- BaCuSn₂(100) in Cmcm: r²SCAN work function φ 3.25 eV